Simulation summary

Within DFT-PBEsol, SrCaAuP (Cm) (remark: doubtful) is found to have an effective mass of electrons of 0.45 mₑ.
Zn2InAsN4 (Pmn21) was studied in DFT (r2SCAN), where its effective mass of electrons equals 0.15 mₑ.
Within PBEsol+D3(BJ), a sheet of InSiS3 (C2/m) (2 layers) is found to have an effective mass of electrons of 0.56 mₑ.
BeCdZnTe3 (P3m1) was studied in WC, where its effective mass of electrons equals 0.10 mₑ.
Cd3HgS2Se2 (R3m) was studied in N12, where its effective mass of electrons equals 0.05 mₑ.
Within vdW-DF3-opt2, Ca3SnSe4 (Pm-3m) (remark: doubtful: the gap is so narrow that the bands may be inverted) is found to have an effective mass of electrons of 0.07 mₑ.
Within r2SCAN+D3(BJ), an isolated sheet of InGa3Te2Se2 (Cm) (1 layer thick) is found to have an effective mass of electrons of 0.17 mₑ.
Within r2SCAN+D3(BJ), an isolated sheet of ZrSnSSe3 (Pm) (2-layer slab) is found to have an effective mass of electrons of 0.62 mₑ.
Within DFT-PBEsol, Na4Al2Sc2Te5Se3 (Cm) (remark: doubtful: the gap is so narrow that the bands may be inverted) is found to have an effective mass of electrons of 1.33 mₑ.
Cs2Mg2Zn6As3P3 (C2) was studied in mBJ, where its effective mass of electrons equals 0.29 mₑ.
Within DFT (LDA), InGaSTe (R3m) is found to have an effective mass of electrons of 0.12 mₑ.
AgHg2AlS4 (I-42m) was studied in DFT (LDA), where its effective mass of electrons equals 0.07 mₑ.
HfTiNi2Si2 (R3m) was studied in DFT (LDA), where its effective mass of electrons equals 0.73 mₑ.
Within DFT (r2SCAN), Rb2GeClBr3 (Immm) is found to have an effective mass of electrons of 0.18 mₑ.
Mg2CdHgSe4 (P3m1) was studied in N12, where its effective mass of electrons equals 0.08 mₑ.
Within LAK, Sn3PtS8 (R-3m) is found to have an effective mass of electrons of 0.48 mₑ.
Sn5S6 (C2/m) was studied in DFT (r2SCAN), where its effective mass of electrons equals 0.55 mₑ.
Ba2HgO3 (C2/c) was studied in DFT (r2SCAN), where its effective mass of electrons equals 0.52 mₑ.
Ag3I2ClBr6 (C2/m) was studied in r2SCAN+D3(BJ) (remark: doubtful), where its effective mass of electrons equals 0.49 mₑ.
Ba6Au3SbAs2 (Immm) was studied in DFT (r2SCAN) (remark: doubtful), where its effective mass of electrons equals 0.17 mₑ.
An isolated sheet of CaBi2O4 (R-3m) (1 layer thick) was studied in mBEEF, where its effective mass of electrons equals 1.77 mₑ.
Within LAK, Ba2Sr2SeTe3 (Cmmm) (remark: doubtful) is found to have an effective mass of electrons of 0.40 mₑ.
ordered Hg0.25Zn0.75Te (Pmm2) was studied in hybrid DFT (HSE06), where its effective mass of electrons equals 0.09 mₑ.
CsK2Br3 (Immm) was studied in DFT-PBEsol, where its effective mass of electrons equals 0.37 mₑ.